Computed values

- W$_3$As$_5$Br [Cm, no. 8], far pair: GGA-PBEsol density of states within about 0.4 eV of the Fermi energy 0.542 states/eV per atom, pair interaction energy E$_{int}$ (negative values indicate attraction) -0.321 eV
- HfVS2Se2, sheet: r²SCAN a-axis lattice constant 3.534 Å, length of lattice vector b 6.146 Å, height difference Δz between the highest and lowest atoms 3.117 Å
- CsNaCd2Sb2 [P-3m1], (11-20) surface, 7.3 Å film: GGA-PBEsol workfunction 3.60 eV
- BaCrSeO6 [C2], neutral Cu interstitial, 27-atom cell: r²SCAN (remark: doubtful) total spin magnetic moment of the cell 6.999 μ_B, largest local magnetic moment (spin contribution) 2.793 μ_B
- CaPdGa$_2$Si [C2, no. 5]: AM05 density of states within about 0.4 eV of the Fermi energy 0.316 states/eV per atom
- CoNi$_2$Si$_3$ [P4/mmm, no. 123]: HSE density of states within about 0.4 eV of the Fermi energy 0.251 states/eV per atom
- ordered Sr$_{0.5}$Ca$_{0.5}$O$_2$ [C2/m, no. 12], (0 1 0) slab, 4.7 Å film: r²SCAN surface energy σ 0.68 J/m^2
- MgSc$_4$Cu$_5$ [P4/mmm, no. 123], neutral vacancy on the magnesium sublattice, 40-atom cell: r²SCAN density of states within about 0.4 eV of the Fermi energy 0.689 states/eV per atom